With DFT-r2SCAN, we obtain for amorphous Ga-Sn-Zn oxide (Ga:Sn:Zn = 1:2:4) (remark: a learned potential made the glass; not checked against measurements) a P(CN = 4) for Ga of 60 %, a P(CN = 5) for Ga of 38 % and a P(CN = 6) for Ga of 2 %.